Q: What does MACE-MPA-0 (machine-learned potential) give for neutral antisite Zn on the Cu sublattice (14-fold site) in Cu3TaZn2 (space group P4/mmm) (24-atom cell, from the pure elements)?
A: The formation energy E_f is 0.19 eV.

Task: estimate the optPBE-vdW result for a neutral Bi vacancy (site 1 of 2) in La8SiBi5 (space group I-4) (28-atom cell, from the pure elements) (remark: doubtful: it includes the strain energy of another functional's geometry).
Answer: formation energy E_f 3.27 eV

Task: estimate the N12 result for neutral antisite Ta on the Rh sublattice in Rh2Ta3V3 (space group R32) (32-atom cell, from the pure elements) (remark: doubtful: it includes the strain energy of another functional's geometry).
Answer: formation energy E_f 1.51 eV

Task: estimate the PET-OMat-S (machine-learned potential) result for a neutral missing In atom (site 2 of 3) in AlIn5P6 (space group C2) (36-atom cell, from the pure elements).
Answer: formation energy E_f 4.16 eV

Q: What does hybrid DFT (HSE06) give for a neutral missing Hf atom (site 2 of 2) in Hf2NbO8Ti (space group P1) (36-atom cell, from the pure elements) (remark: doubtful: it includes the strain energy of another functional's geometry)?
A: The formation energy E_f is 7.14 eV.

Task: estimate the DFT (LDA) result for a neutral missing Zr atom in Br5ClZr2 (space group Amm2) (32-atom cell, from the pure elements) (remark: doubtful: it includes the strain energy of another functional's geometry).
Answer: formation energy E_f 1.83 eV

Q: What does hybrid DFT (HSE06) give for a neutral missing P atom (site 1 of 2) in In5P2Sb3 (space group Cm) (40-atom cell, from the pure elements) (remark: doubtful: it includes the strain energy of another functional's geometry)?
A: The formation energy E_f is 2.40 eV.

Task: estimate the hybrid DFT (HSE06) result for a neutral missing Nb atom (site 1 of 3) in Nb3O10Ta (space group P1) (28-atom cell, from the pure elements).
Answer: formation energy E_f 13.18 eV

Task: estimate the hybrid DFT (HSE06) result for a neutral missing Au atom in Ag2Au4Ca (space group I4/mmm) (28-atom cell, from the pure elements) (remark: doubtful: it includes the strain energy of another functional's geometry).
Answer: formation energy E_f 0.71 eV

Task: estimate the hybrid DFT (HSE06) result for neutral antisite Ta on the Cu sublattice in CuGeTa (space group Pnma) (24-atom cell, from the pure elements) (remark: doubtful: it includes the strain energy of another functional's geometry).
Answer: formation energy E_f 0.98 eV

Q: What does vdW-DF-cx give for a neutral missing Zn atom (next to 1 Pt and 2 Zn) in La3Pt2Zn4 (space group C2/m) (27-atom cell, from the pure elements) (remark: doubtful: it includes the strain energy of another functional's geometry)?
A: The formation energy E_f is 1.41 eV.

Task: estimate the PET-OMat-S (machine-learned potential) result for neutral antisite Se on the Na sublattice (site 2 of 2) in BeGeNa2Se4 (space group I-4) (32-atom cell, from the pure elements).
Answer: formation energy E_f 3.41 eV

Task: estimate the MACE-MPA-0+D3(BJ) (machine-learned potential) result for a neutral missing O atom (site 1 of 9) in MgC5P2H16O9Cl2 (space group P-1) (70-atom cell, from the pure elements).
Answer: formation energy E_f 3.87 eV

Q: What does BEEF-vdW give for neutral He in an interstitial position in AsLa6P2Se3 (space group C2/m) (36-atom cell, from the pure elements) (remark: doubtful: it includes the strain energy of another functional's geometry)?
A: The formation energy E_f is 1.32 eV.

Task: estimate the hybrid DFT (HSE06) result for a neutral missing Sc atom (3-fold site) in As2BiSc4 (space group P21/m) (28-atom cell, from the pure elements) (remark: doubtful: it includes the strain energy of another functional's geometry).
Answer: formation energy E_f 2.33 eV

Task: estimate the hybrid DFT (HSE06) result for neutral antisite La on the Rh sublattice in GeLa5Rh2 (space group Fmmm) (32-atom cell, from the pure elements) (remark: doubtful: it includes the strain energy of another functional's geometry).
Answer: formation energy E_f 3.32 eV